DFT results

SnZrSi2O8 in Amm2 (at 1.5 GPa) was studied in HSE06@PBE, where its theoretical VBM–CBM gap equals 4.57 eV.
Within HSE06@PBE, BiSeBr in Pnma (+1.6% uniaxial strain along [100]) is found to have a theoretical VBM–CBM gap of 2.08 eV. When unstrained BiSeBr (Pnma) is measured, the optical gap is 1.54 eV (light polarised E perpendicular to c).
An ultrathin sheet of TaWS2Se2 (+1.6% uniaxial strain in its plane, at right angles to a shortest lattice vector, other dimensions held) was studied in r2SCAN, where its theoretical VBM–CBM gap equals 0.00 eV.
TaW6Mo in R-3m was studied in PBEsol, where its theoretical VBM–CBM gap equals 0.00 eV.